{"formula": "amorphous In-Ga-Zn oxide (In:Ga:Zn = 2:3:1)", "case": "O atom (bonded to 1 In and 2 Ga; 2.37 Å from the defect) at interstitial H (charge -1; as H on metal; nearest metals Ga at 1.5 Å, Ga at 2.5 Å, Ga at 2.7 Å, In at 2.9 Å and In at 3.2 Å)", "xc": "LAK on r²SCAN geometries", "remark": "such values missed their lab check; a learned potential made the glass; usually not the lowest form at this charge", "quadrupole coupling C_Q of ¹⁷O [MHz]": 4.27}
{"formula": "a-In-Ga-O (cation ratio In:Ga = 1:1)", "case": "O atom (bonded to 3 In; 2.83 Å from the defect) at an O vacancy (charge +2; the missing O was bonded to 1 In and 2 Ga; nearest metals In at 2.2 Å, Ga at 2.4 Å, Ga at 2.8 Å, In at 2.9 Å and In at 3.4 Å)", "xc": "HSE06 on r²SCAN geometries", "remark": "such values missed their lab check; a learned potential made the glass; includes a lasting rearrangement of the glass", "quadrupole coupling C_Q of ¹⁷O [MHz]": 5.42}
{"formula": "a-In-Zn-O (cation ratio In:Zn = 1:2)", "case": "O atom (bonded to 3 In and 1 Zn at 2.00 to 2.20 Å), quenched sample no. 4, free of defects", "xc": "HSE06 on r²SCAN geometries", "remark": "such values missed their lab check; a learned potential made the glass; the sign means little, as η is near 1", "quadrupole coupling C_Q of ¹⁷O [MHz]": 2.09}
{"formula": "a-In-Zn-O (cation ratio In:Zn = 5:1)", "case": "O atom (bonded to 3 In and 1 Zn; 2.52 Å from the defect) at interstitial H (charge -1; as H on metal; nearest metals In at 1.8 Å, In at 1.9 Å, In at 2.1 Å, Zn at 3.1 Å and In at 3.4 Å)", "xc": "r2SCAN meta-GGA", "remark": "such values missed their lab check; a learned potential made the glass; the structure isn't a minimum in HSE06; usually not the lowest form at this charge", "quadrupole coupling C_Q of ¹⁷O [MHz]": 1.68, "field-gradient asymmetry η": 0.34}
{"formula": "In-Ga-Zn oxide (amorphous, 10:1:1 metal atomic ratio)", "case": "O atom (bonded to 3 In at 2.03 to 2.16 Å), quenched sample no. 6, free of defects", "xc": "r2SCAN meta-GGA", "remark": "such values missed their lab check; a learned potential made the glass", "quadrupole coupling C_Q of ¹⁷O [MHz]": 4.24, "field-gradient asymmetry η": 0.56}
{"formula": "amorphous Ga-Zn oxide (Ga:Zn = 1:5)", "case": "O atom (of a hydroxyl; neighbours Ga at 1.91 Å (which has 4 O), Zn at 2.08 Å (4 O), Zn at 2.18 Å (5 O); H at 0.971 Å; 0.97 Å from the defect) at interstitial H (charge -1; as a hydroxyl; nearest metals Ga at 2.4 Å, Zn at 2.6 Å, Zn at 2.7 Å, Zn at 2.8 Å and Zn at 2.8 Å)", "xc": "r2SCAN meta-GGA", "remark": "such values missed their lab check; a learned potential made the glass; metals trap two of the electrons, and in HSE06 such forms are almost never as stable as charge +1; includes a lasting rearrangement of the glass", "quadrupole coupling C_Q of ¹⁷O [MHz]": -6.58, "field-gradient asymmetry η": 0.74}
{"formula": "In-Ga-Zn oxide (amorphous, 2:1:2 metal atomic ratio)", "case": "O atom (bonded to 2 In and 2 Zn at 2.06 to 2.20 Å), quenched sample no. 5, free of defects", "xc": "r2SCAN meta-GGA", "remark": "such values missed their lab check; a learned potential made the glass", "quadrupole coupling C_Q of ¹⁷O [MHz]": 3.17, "field-gradient asymmetry η": 0.84}
{"formula": "a-Ga-Zn-O (cation ratio Ga:Zn = 5:1)", "case": "O atom (bonded to 3 Ga; 2.93 Å from the defect) at an O vacancy holding one H (charge +1; as H on metal; the missing O was bonded to 3 Ga; nearest metals Ga at 1.7 Å, Ga at 2.3 Å, Ga at 2.5 Å, Ga at 2.9 Å and Ga at 3.3 Å)", "xc": "HSE06 on r²SCAN geometries", "remark": "such values missed their lab check; a learned potential made the glass", "quadrupole coupling C_Q of ¹⁷O [MHz]": 5.19}
{"formula": "a-Ga-Zn-O (cation ratio Ga:Zn = 1:2)", "case": "O atom (of a hydroxyl; neighbours Zn at 2.05 Å (which has 3 O), Zn at 2.08 Å (5 O), Zn at 2.16 Å (5 O); H at 0.968 Å; 0.97 Å from the defect) at interstitial H (charge -1; as a hydroxyl; nearest metals Zn at 2.2 Å, Zn at 2.4 Å, Zn at 2.4 Å, Zn at 2.4 Å and Zn at 2.7 Å)", "xc": "r2SCAN meta-GGA", "remark": "such values missed their lab check; a learned potential made the glass; metals trap two of the electrons, and in HSE06 such forms are almost never as stable as charge +1; includes a lasting rearrangement of the glass", "quadrupole coupling C_Q of ¹⁷O [MHz]": -6.73, "field-gradient asymmetry η": 0.25}
{"formula": "a-In-Ga-O (cation ratio In:Ga = 3:1)", "case": "O atom (bonded to 4 In; 2.88 Å from the defect) at an O vacancy holding one H (charge +1; as H on metal; the missing O was bonded to 4 In; nearest metals In at 2.2 Å, In at 2.3 Å, In at 2.3 Å, In at 2.4 Å and In at 3.6 Å)", "xc": "r2SCAN meta-GGA", "remark": "such values missed their lab check; a learned potential made the glass", "quadrupole coupling C_Q of ¹⁷O [MHz]": 1.90, "field-gradient asymmetry η": 0.41}
{"formula": "a-Ga-Zn-O (cation ratio Ga:Zn = 1:1)", "case": "O atom (bonded to 3 Ga; 3.29 Å from the defect) at interstitial H (charge -1; as a hydroxyl; nearest metals Zn at 2.4 Å, Ga at 2.4 Å, Zn at 2.4 Å, Zn at 2.6 Å and Ga at 3.2 Å)", "xc": "LAK on r²SCAN geometries", "remark": "such values missed their lab check; a learned potential made the glass; metals trap two of the electrons; includes a lasting rearrangement of the glass", "quadrupole coupling C_Q of ¹⁷O [MHz]": 4.69}
{"formula": "amorphous In-Ga oxide (In:Ga = 1:5)", "case": "O atom (bonded to 1 In and 2 Ga at 1.84 to 2.14 Å) (the higher in coupling of 2 such), defect-free, quenched sample 3", "xc": "r2SCAN meta-GGA", "remark": "such values missed their lab check; a learned potential made the glass", "quadrupole coupling C_Q of ¹⁷O [MHz]": 5.86, "field-gradient asymmetry η": 0.24}
{"formula": "In-Ga-Zn oxide (amorphous, 3:2:1 metal atomic ratio)", "case": "O atom (bonded to 3 In and 1 Zn at 2.00 to 2.27 Å), quenched sample no. 7, free of defects", "xc": "r2SCAN meta-GGA", "remark": "such values missed their lab check; a learned potential made the glass; the sign means little, as η is near 1", "quadrupole coupling C_Q of ¹⁷O [MHz]": -1.47, "field-gradient asymmetry η": 0.99}
{"formula": "Ga₂O₃ (amorphous)", "case": "O atom (bonded to 3 Ga at 1.83 to 2.01 Å) (the 3rd highest in coupling of 5 such), quenched sample no. 6, free of defects", "xc": "HSE06 on r²SCAN geometries", "remark": "such values missed their lab check; a learned potential made the glass", "quadrupole coupling C_Q of ¹⁷O [MHz]": 5.85}
{"formula": "In-Ga-Zn oxide (amorphous, 2:1:3 metal atomic ratio)", "case": "O atom (bonded to 2 In and 2 Zn; 3.68 Å from the defect) at interstitial H (charge +1; as a hydroxyl; nearest metals In at 2.6 Å, Ga at 2.6 Å, In at 2.7 Å, In at 3.1 Å and In at 3.2 Å)", "xc": "LAK on r²SCAN geometries", "remark": "such values missed their lab check; a learned potential made the glass; includes a lasting rearrangement of the glass", "quadrupole coupling C_Q of ¹⁷O [MHz]": 1.67}
{"formula": "amorphous In-Ga-Zn oxide (In:Ga:Zn = 1:4:1)", "case": "O atom (bonded to 1 In, 1 Ga and 1 Zn; 3.07 Å from the defect) at an O vacancy holding one H (charge +1; as H on metal; the missing O was bonded to 1 In, 1 Ga and 1 Zn; nearest metals Ga at 1.9 Å, In at 2.1 Å, Zn at 2.2 Å, Ga at 3.5 Å and Zn at 3.6 Å)", "xc": "LAK on r²SCAN geometries", "remark": "such values missed their lab check; a learned potential made the glass", "quadrupole coupling C_Q of ¹⁷O [MHz]": 5.48}
{"formula": "a-In-Zn-O (cation ratio In:Zn = 1:3)", "case": "O atom (bonded to 4 Zn; 2.73 Å from the defect) at an O vacancy with one H 3.0 Å away (charge -1; as H on metal; the missing O was bonded to 1 In and 3 Zn; the metals nearest to the vacant site are Zn at 1.4 Å, Zn at 1.5 Å, In at 2.1 Å, Zn at 2.5 Å and Zn at 3.2 Å)", "xc": "LAK on r²SCAN geometries", "remark": "such values missed their lab check; a learned potential made the glass; it may ionize in a larger cell; metals trap two of the electrons, and in HSE06 such forms are almost never as stable as charge +1", "quadrupole coupling C_Q of ¹⁷O [MHz]": 2.81}
{"formula": "amorphous In-Ga-Zn oxide (In:Ga:Zn = 3:1:1)", "case": "O atom (bonded to 2 In, 1 Ga and 1 Zn; to 1 In, 1 Ga and 1 Zn without the defect; 2.91 Å from the defect) at an O vacancy (charge 0; the missing O was bonded to 2 In and 2 Zn; nearest metals In at 1.6 Å, In at 1.8 Å, Zn at 2.3 Å, Zn at 2.5 Å and Zn at 3.2 Å)", "xc": "r2SCAN meta-GGA", "remark": "such values missed their lab check; a learned potential made the glass; includes a lasting rearrangement of the glass", "quadrupole coupling C_Q of ¹⁷O [MHz]": 4.12, "field-gradient asymmetry η": 0.24}
{"formula": "In-Ga-Zn oxide (amorphous, 5:1:3 metal atomic ratio)", "case": "O atom (bonded to 3 In and 1 Zn; 3.38 Å from the defect) at an O vacancy holding one H (charge +1; as H on metal; the missing O was bonded to 2 In and 2 Zn; nearest metals Zn at 1.9 Å, Zn at 2.0 Å, In at 2.2 Å, In at 2.4 Å and Ga at 3.3 Å)", "xc": "HSE06 on r²SCAN geometries", "remark": "such values missed their lab check; a learned potential made the glass", "quadrupole coupling C_Q of ¹⁷O [MHz]": 2.51}
{"formula": "In-Ga-Zn oxide (amorphous, 1:3:6 metal atomic ratio)", "case": "O atom (bonded to 2 In, 1 Ga and 1 Zn at 2.04 to 2.24 Å), quenched sample no. 6, free of defects", "xc": "r2SCAN meta-GGA", "remark": "such values missed their lab check; a learned potential made the glass", "quadrupole coupling C_Q of ¹⁷O [MHz]": 2.53, "field-gradient asymmetry η": 0.28}
{"formula": "a-In-Ga-O (cation ratio In:Ga = 2:1)", "case": "O atom (bonded to 1 In and 2 Ga at 1.83 to 2.15 Å) (the higher in coupling of 2 such), quenched sample no. 7, free of defects", "xc": "HSE06 on r²SCAN geometries", "remark": "such values missed their lab check; a learned potential made the glass", "quadrupole coupling C_Q of ¹⁷O [MHz]": 5.23}
{"formula": "In-Ga-Zn oxide (amorphous, 1:2:1 metal atomic ratio)", "case": "O atom (bonded to 1 In, 1 Ga and 1 Zn at 1.82 to 2.09 Å), quenched sample no. 6, free of defects", "xc": "r2SCAN meta-GGA", "remark": "such values missed their lab check; a learned potential made the glass", "quadrupole coupling C_Q of ¹⁷O [MHz]": 4.87, "field-gradient asymmetry η": 0.44}
{"formula": "amorphous InGaZnO4 (cooled at 3 K/ps)", "case": "O atom (bonded to 3 In and 1 Zn at 2.01 to 2.23 Å), defect-free, quenched sample 6", "xc": "HSE06 on r²SCAN geometries", "remark": "such values missed their lab check; a learned potential made the glass", "quadrupole coupling C_Q of ¹⁷O [MHz]": 2.54}
{"formula": "a-In-Zn-O (cation ratio In:Zn = 2:1)", "case": "O atom (bonded to 4 Zn; 2.75 Å from the defect) at interstitial H (charge +1; as a hydroxyl; nearest metals Zn at 2.4 Å, Zn at 2.5 Å, Zn at 2.5 Å, In at 2.8 Å and Zn at 2.9 Å)", "xc": "LAK on r²SCAN geometries", "remark": "such values missed their lab check; a learned potential made the glass", "quadrupole coupling C_Q of ¹⁷O [MHz]": -1.29}